sapphire (aluminum oxide), C(Al)-Y(Al) associate, minimum-energy configuration at every charge state / HSE06 hybrid DFT (remark: not checked against measurements) / lowest diagonal component of the elastic dipole tensor in its principal axes, for charge state -1 and a Fermi level at the valence band edge (positive if it swells the crystal) 19.6 eV / elastic dipole tensor, middle principal component, q = -1, E_F at VBM, positive if the defect expands the lattice 23.9 eV / P_max(q = -1, E_F = E_VBM), largest eigenvalue of the elastic dipole tensor (positive = expansion) 30.6 eV